Calculated properties

1. Be$_{24}$HfMn (space group C2/m), $\mathrm{V_{Be}}^{0}$ (site 3 of 10), 26-atom cell: DFT (PBE) electronic density of states near the Fermi level (within about 0.4 eV) 0.225 states/eV per atom, DOS spin polarization near E$_F$ 0.42 %, net μ$_{spin}$ per cell 2.093 μ_B, largest local magnetic moment (spin contribution) 2.247 μ_B
2. ordered Hf$_{0.5}$Zr$_{0.5}$N (space group P4/mmm), $\mathrm{Zr_{Hf}}^{0}$, under -0.8% of biaxial strain in the (001) plane, 32-atom cell: SCAN electronic density of states near the Fermi level (within about 0.4 eV) 0.286 states/eV per atom
3. Hf$_3$Zr$_2$Sn (space group Pmm2), $\mathrm{Y_{Zr}}$ (site 3 of 3), 1 in 8: DFT (PBE) electronic density of states near the Fermi level (within about 0.4 eV) 0.951 states/eV per atom
4. LiBa$_3$N (space group P6$_3$/mmc): DFT-LDA electronic density of states near the Fermi level (within about 0.4 eV) 0.836 states/eV per atom
5. NaYBi (space group I4/mmm), $\mathrm{Mg_{Bi}}$, 25% Mg: DFT (PBE) electronic density of states near the Fermi level (within about 0.4 eV) 0.661 states/eV per atom
6. HfZrTi2N4 (space group I-4m2), Mo substituting for Ti (site 1 of 2), 1 in 8: PW91 electronic density of states near the Fermi level (within about 0.4 eV) 0.412 states/eV per atom
7. rock-salt carborundum (space group Fm-3m): r2SCAN+D3(BJ) (remark: doubtful) electronic density of states near the Fermi level (within about 0.4 eV) 0.086 states/eV per atom
8. ZrReSi (space group P31m), $\mathrm{Ti_{Zr}}$, 1 in 9: optB88-vdW electronic density of states near the Fermi level (within about 0.4 eV) 0.276 states/eV per atom
9. scandium(III) nitride (space group I4/mmm), under +1.6% of biaxial strain in the (001) plane: DFT (PBEsol) electronic density of states near the Fermi level (within about 0.4 eV) 0.038 states/eV per atom
10. SnGe (space group F-43m), B substituting for Sn, 1 in 16: DFT (PBE) (remark: doubtful) electronic density of states near the Fermi level (within about 0.4 eV) 0.119 states/eV per atom
11. TaWB$_2$ (space group R-3m), $\mathrm{V_{W}}^{0}$, 28-atom cell: DFT (PBE) electronic density of states near the Fermi level (within about 0.4 eV) 0.298 states/eV per atom
12. delta′-NbN (space group P63/mmc): PBE+D2 electronic density of states near the Fermi level (within about 0.4 eV) 0.203 states/eV per atom
13. MoSi$_7$C$_8$ (space group R3m), $\mathrm{N_{C}}$ (site 5 of 8), 12.5% N: r2SCAN meta-GGA electronic density of states near the Fermi level (within about 0.4 eV) 0.208 states/eV per atom
14. Cu$_3$Ni (space group Pm-3m): WC electronic density of states near the Fermi level (within about 0.4 eV) 0.554 states/eV per atom
15. ScSe (space group I4/mmm), I substituting for Se, under -1.6% of biaxial strain in the (001) plane, 1 in 16: DFT (PBE) electronic density of states near the Fermi level (within about 0.4 eV) 0.618 states/eV per atom
16. Ba$_2$NbSnO$_6$ (space group P4/mmm), $\mathrm{V_{Ba}}^{0}$, 30-atom cell: DFT (PBE) (remark: doubtful) electronic density of states near the Fermi level (within about 0.4 eV) 0.068 states/eV per atom